First-principles data

ZnSe (F-43m) with Na on 6.25% of the Zn sites (1.4×10²¹ cm⁻³), periodic array of neutral dopants, at the undoped r2SCAN lattice, site symmetry -43m
functional: DFT (r2SCAN)
remark: not checked against measurements
average distance from Na to its nearest neighbors: 2.663 Å
displacement of the Na atom from its ideal lattice site: 0.00 Å
avg. NN bond length of the replaced host atom (undoped): 2.454 Å